Computed values

the (100) Sc₂S surface (P4/nmm) (film thickness 10.8 Å) was studied in DFT-PBEsol, where its density of electronic states g(E) within roughly 0.2 eV on either side of the Fermi level equals 0.855 states/eV per atom. Within AM05, SrCaPd2Ga4Si2 (C2) (remark: doubtful: it includes the strain energy of another functional's geometry) is found to have an E_f of -0.59 eV per atom. the (101̄0) La₃CoGa₃Sn₂ surface (P6̄2m) (film thickness 12.8 Å) was studied in GAM, where its density of electronic states g(E) within roughly 0.2 eV on either side of the Fermi level equals 0.771 states/eV per atom. HfZr₄Zn₃ (P4/mmm) was studied in DFT-PBEsol, where its density of electronic states g(E) within roughly 0.4 eV on either side of the Fermi level equals 0.823 states/eV per atom.